{"compound": "InGaAl2N4", "space_group": "P3m1, #156", "system": "point defect C_N (site 7 of 8), 1 of 24 replaced", "method": "DFT-HSE06", "calculated highest occupied to lowest unoccupied eigenvalue gap [eV]": 0.000}
{"compound": "vanadium dioxide", "space_group": "C2/m, #12", "method": "DFT (LDA)", "magnetic moment per atom [Bohr magnetons per atom]": 0.33}
{"compound": "CoFe(110) slab", "space_group": "Pm-3m, #221", "system": "film thickness 4.0 Å", "method": "DFT-HSE06", "electronic density of states near the Fermi level (within about 0.2 eV) [states/eV per atom]": 0.191, "spin polarisation of the electronic states near the Fermi level [%]": 9.50, "maximum local spin moment [μ_B]": 3.312}
{"compound": "La8PtAu2", "system": "(110) film, about 10 Å thick (on the ordered crystal's own axes)", "method": "DFT-HSE06", "electronic density of states near the Fermi level (within about 0.2 eV) [states/eV per atom]": 0.972}
{"compound": "CrNi4(001) slab", "space_group": "I4/m, #87", "system": "film thickness 3.4 Å", "method": "DFT-r2SCAN", "mean distance to the closest neighbouring atom [Å]": 2.382, "separation of the film's two opposite outermost atomic planes [Å]": 2.430, "separation of the closest pair of atoms [Å]": 2.330}
{"compound": "NbPd", "system": "slab cut parallel to the (100) plane, thickness ≈ 9 Å, indices referred to the ordered cell", "method": "v2-sregTM", "workfunction [eV]": 4.52}
{"compound": "SrPt2CuSi2(10-10) slab", "space_group": "P-3m1, #164", "system": "film thickness 14.4 Å", "method": "r2SCAN+SOC", "workfunction [eV]": 4.40}
{"compound": "La3Sb", "space_group": "Pm-3m, #221", "method": "DFT-r2SCAN", "electronic density of states near the Fermi level (within about 0.2 eV) [states/eV per atom]": 1.173, "⟨v_F⟩ [10⁵ m/s]": 4.122}
{"compound": "CsAgBr2", "system": "slab cut parallel to the (100) plane, thickness t ≈ 10 Å", "method": "DFT-PBEsol", "IP [eV]": 5.36}
{"compound": "TiVRuSn(110) slab", "space_group": "F-43m, #216", "system": "film thickness 6.7 Å", "method": "DFT (LDA)", "workfunction [eV]": 4.56}
{"compound": "Au2InSn2Sb", "space_group": "R3m, #160", "method": "MS-B86bl", "electronic density of states near the Fermi level (within about 0.4 eV) [states/eV per atom]": 0.399}
{"compound": "InGe3", "space_group": "I4/mmm, #139", "method": "DFT-r2SCAN", "cell volume per atom [Å³ per atom]": 20.7}